[LAK on r2SCAN geometries] a-InGaZnO4 obtained at a quenching rate of 270 K ps⁻¹, Ga atom (bonded to 4 O at 1.83 to 1.88 Å), defect-free, quenched sample 7 (remark: such values missed their lab check; a learned potential made the glass): ⁷¹Ga quadrupole coupling constant (C_Q) = 14.4 MHz
[HSE06-D3(BJ)//r2SCAN+rVV10 with a ωB97M-V cluster correction] Si(100)-2×1 surface with one NH2 and one H per dimer and all NH2 groups aligned on one side of the row, reaction N-H* + BCl3 → N-BCl2* + HCl (first ligand exchange), 1.18 nm² cell (remark: r2SCAN+rVV10 missed its lab check on barriers): Ea (from the adsorbed state) = 0.49 eV, ΔE‡ relative to separated reactants = -1.12 eV, reverse barrier (from an intermediate) = 0.48 eV, overall energy barrier including desorption (largest rise from any state to a subsequent one) = 0.87 eV